At the HSE06@PBE level, the (100) tetragonal MgTaNbO₆ surface [P4̄2₁m] (4.7 Å thick film) shows an electron affinity of 4.1 eV. At the SCAN level, a sheet of In₅GaTe₆ shows an ionization potential of 5.6 eV. According to HSE06 hybrid DFT, a sheet of Sn₅GeS₃Se₃ (remark: doubtful: the step to a band edge, which was taken from another method's bands, may not hold here) has a calculated band gap of 1.5 eV. At the LAK level, the (001) surface of rock-salt LiCl [Fm-3m] (10.2 Å film) shows a calculated band gap of 6.8 eV. In experiments on bulk LiCl (NaCl structure, Fm-3m), the band gap is 9.4 eV. At the DFT (PBEsol) level, Ga2TaNbO8 [I-42d] shows a hole mass (harmonic mean over directions) of 1.261 m_e, a shear modulus (Hill average) of 51.25 GPa, a Young's modulus (Hill average) of 140.6 GPa, a highest zone-centre vibration of the computed cell of 913.1 cm⁻¹ and an energy of mixing from GaNbO4 and GaTaO4 in the I-4m2 structure of 0.426 meV/atom. According to PBE+D3, AlGaH6 [Imma] has a volume of 12 Å³ per atom. At the DFT-LDA level, the (001) surface of HfOS [P213] (5.6 Å film) shows an ionization potential of 5.9 eV. At the DFT (PBEsol) level, rock salt NaF [Fm3̄m] shows a lattice constant a of 4.632 Å, a density of 2.806 g/cm³, a mean distance to the nearest neighbour of 2.316 Å and a shortest distance between two atoms of 2.316 Å. When it is measured, a = 4.634 Å (villiaumite, rock salt, 298 K, X-ray diffraction) and the density is 2.804 g/cm³ (rock salt, X-ray density).